Crystal	Space group	Theory	Debye temperature derived from elastic moduli [K]
LaY5P6	C2/m	PET-MAD-S 1.6 (machine-learned potential)	404.1
Ni5Pt3Si4	I-42m	PET-OMat-S (machine-learned potential)	303.5